DFT results

When the band of the Hf-N stretch of N bonded to two C and Hf (mixed with the rock of CH3 bonded to N; the 2nd highest in wavenumber of 3 such; one mode per cell) at the reacting site after the step O-H* + Hf(NEtMe)4 → O-Hf(NEtMe)3* + HNEtMe on amorphous SiO2 with 4.1 OH per nm² (1.5 nm² cell) is calculated with rev-vdW-DF2 (remark: such values missed their lab check in r2SCAN+rVV10; one small patch, and a learned potential made the glass; the product may have lower forms), the harmonic frequency is 517 cm-1.

We ran r²SCAN on Au on Si's site next to B on Si's site in diamond cubic Si (Fd-3m) (charge 0, Cs but nearly C3v symmetry, local vibrational mode: the highest of 2) (remark: the ground state's spin is unsure; a nearby empty level may soften the modes too much; another spin is lower in r2SCAN) and found that its harmonic vibrational frequency is 643 cm-1, its vibrational wavenumber in the harmonic approximation using a cell with 64 sites and a single k point is 658 cm-1 and its harmonic vibrational frequency with the defect's ¹¹B replaced by ¹⁰B is 668 cm-1.

We ran rev-vdW-DF2 on the band of the bend of OH bonded to Hf (one mode per cell) at the reacting site after the step (O)2HfCl2* + H2O → (O)2HfCl(OH)* + HCl (earlier: HfCl4 binds at O-H and loses Cl as HCl, then the grafted group loses Cl as HCl to another O-H) on hydroxylated (-111) surface of monoclinic HfO2 with 2.3 terminal OH/nm² and 2.3 bridging OH/nm² (1.3 nm² supercell) (remark: such values missed their lab check in r2SCAN+rVV10; the product may have lower forms) and found that its harmonic frequency is 680 cm-1.

When the band of the C-H stretch of CH3 bonded to N (the 3rd highest in wavenumber of 3 such; one mode per cell) at the reacting site after the step Hf(NEtMe)4 → Hf(NEtMe)3* + NEtMe* on bare β-Si3N4(0001) (1.5 nm² cell) is calculated with rev-vdW-DF2 (remark: such values missed their lab check in r2SCAN+rVV10; the product may have lower forms), the harmonic frequency is 2583 cm-1.